Computed values

We ran PBEsol + Boltzmann transport with a constant mean free path on L12 Mg₃In (r2SCAN lattice parameters and atomic positions) (remark: the same calculation in r2SCAN missed its lab check; the mean Hall coefficient's sign depends on the scattering that is assumed) and found that its ordinary R_H at 295 K (low-field limit, negative if electron-like) is -0.037 ×10⁻¹⁰ m³/C.

When the reaction CH3* + H* → CH4(g) (recombinative desorption) at two bonded surface atoms (Si-CH3 and Si-H) on otherwise H-covered Si(110) (1.25 nm² cell) is calculated with HSE06-D3(BJ)//r²SCAN+rVV10 with a ωB97M-V cluster correction (remark: r2SCAN+rVV10 missed its lab check on barriers), the reaction barrier referenced to the starting point of the path is 3.26 eV and the reverse barrier from the adsorbed products is 1.40 eV.